Simulation summary

PtBa2Se (P4/mmm) | PET-MAD-S 1.6 (machine-learned potential) (remark: without LO-TO splitting) | highest zone-center phonon frequency: 130 cm-1
Zn7S3Te4 (Imm2), +4.5% shear strain between [001] and [100] | DD-r2SCANH | calculated smallest direct gap: 1.722 eV
InHgCsCl6 (P312) | DFT-LDA (remark: without LO-TO splitting) | highest zone-center phonon frequency: 271 cm-1
In4SnS7 (P-3m1), keeping the SnIn4Se7 lattice | HSE | calculated smallest direct gap: 1.429 eV